Computed values

ordered Mg0.5Cd0.5S0.25Te0.75 [#8], under an applied pressure of 0.5 GPa by DFT-r2SCAN => softest optical mode frequency at q = 0 (negative if unstable) 33.30 cm^-1, direction-averaged optical dielectric constant 5.769, zero-frequency electronic refractive index (directional average) 2.402
Mg6NiPtPd4 [#139], uniaxially strained by -0.8% along [001] by DFT-r2SCAN => softest optical mode frequency at q = 0 (negative if unstable) 83.52 cm^-1
ordered In0.6Al0.4P0.6As0.4 [#44], +2% biaxial strain parallel to (001), zero out-of-plane strain by GFN1-xTB (tight binding) => softest optical mode frequency at q = 0 (negative if unstable) 34.18 cm^-1
CaMn2O8 [#164] by MACE-MPA-0+D3(BJ) (machine-learned potential) => softest optical mode frequency at q = 0 (negative if unstable) 39.00 cm^-1
Rh2CuV [#225] by DFT-PBEsol => softest optical mode frequency at q = 0 (negative if unstable) 179.2 cm^-1
MnIr2Al3 [P4/mmm] by DFT-PBEsol => softest optical mode frequency at q = 0 (negative if unstable) 98.99 cm^-1
CuAlTe2 (copper aluminum ditelluride) [#6] by r2SCAN+D3(BJ) => softest optical mode frequency at q = 0 (negative if unstable) 22.23 cm^-1
Pb2GaNbO6 [#87] by DFT-HSE06 => softest optical mode frequency at q = 0 (negative if unstable) -58.79 cm^-1